First-principles data

## reaction TiF4* + Al* → TiF3* + AlF* on Al-terminated γ-TiAl(110) precovered with 17.5 Al per nm², surface cell area 1.37 nm²
harmonic transition-state theory on optB88-vdW//rev-vdW-DF2 results
remark: the same calculation in rev-vdW-DF2 missed its lab check on clean surfaces' barriers; the barrier may be too low, as DFT didn't follow the whole path; may be too fast, as any rise to the separated fragments isn't counted
log10 of the forward rate constant in s⁻¹ at 200 °C, per site at unit coverages: 4.4
log10 of the forward rate constant in s⁻¹ at 300 °C, per site at unit coverages: 6.1
log10 of the forward rate constant in s⁻¹ at 400 °C, per site at unit coverages: 7.2

## freestanding HfO₂ membrane with (1̄11) faces and 6 cation layers, derived from the monoclinic P21/c polymorph, with 2 H2O taken up on each face, doped with 2 N for O and 1 O vacancy per 44 Å² cell, dopants in the second cation layer
r2SCAN+rVV10 results
remark: not checked against measurements
⟨CN⟩(N–cation): 4
mean N bond distance: 2.120 Å
average Bader charge on the nitrogen atoms: -1.69 e
shortest distance from O vacancy to N: 2.25 Å
shortest interatomic distance d(N–N): 3.69 Å
mean Δ(bond vector) far from dopants: 0.00 Å

## wurtzite InN (space group P63mc), Se on N's site
r2SCAN with HSE06 band edges results
remark: a further charge may be stable; this method missed its lab check
max. stable charge state q: 1 e
lowest thermodynamically stable charge state: 0.00 e

## monoclinic ZrO2 (space group P21/c), Ni on Zr's site, charge +2, spin 1, about C1 symmetry, nucleus: O with 1 Ni at 2.00 Å and 3 Zr at 2.19 to 2.66 Å, 2.93 Å from the atom with the most spin
DD-PBE0 on HSE06 geometries results
remark: a lower, rearranged state exists
isotropic ¹⁷O hyperfine constant A_iso: -6.88 MHz
anisotropic ¹⁷O hyperfine coupling constant b (A∥ = a + 2b): -6.61 MHz
quadrupolar coupling constant χ of oxygen-17: -5.48 MHz
Voronoi atomic spin population ρ: 0.088 electrons

## Cu at the Σ5 CSL twist boundary on the (001) plane of fcc Al, with 1.25 solute atoms per square nanometre
PBEsol results
remark: the same calculation in r2SCAN missed its lab check
segregation energy at the most favorable segregation site, referenced to the lowest-energy bulk Al site (negative means segregation is favorable): -0.29 eV

## monoclinic Ga₂O₃, Fe_Ga–N_O complex, charge +1, spin 5/2, on the Ga site with 6 O at a mean 2.00 Å and the O site with 3 Ga at a mean 1.87 Å, about Cs symmetry, nucleus: Ga with 4 O at 1.83 to 1.86 Å, 3.34 Å from the atom with the most spin, mean of 2 alike
PBEsol on HSE06 geometries results
⁶⁹Ga quadrupole coupling constant: 15.5 MHz
Voronoi atomic spin population ρ: 0.010 electrons

## β-Ga2O3 (C2/m) with Tl on 1.67% of the Ga sites (6.3×10²⁰ cm⁻³), periodic array of neutral dopants, site beside 6 O, at the undoped r2SCAN lattice, site symmetry m, no spin-orbit coupling
LAK on r2SCAN geometries results
remark: not checked against measurements; another form is close in energy, and other methods may prefer it
number of delocalized host-band carriers per dopant atom: 0.00

## zinc-blende SiGe (space group F4̄3m), Oᵢ–Oᵢ complex, an ordered alloy, charge 0, Cs symmetry, local vibrational mode: the 2nd highest of 7, mainly a stretch of Si-O
r2SCAN results
harmonic wavenumber ν̃: 945 1/cm
ω_harm (64-site cell, 1 k-point): 939 1/cm
harmonic vibrational wavenumber after ¹⁶O → ¹⁸O substitution of both defect O atoms: 904 1/cm
harmonic wavenumber for ²⁸Si → ³⁰Si substitution at a site 1.61 Å from the O atom of the defect: 937 1/cm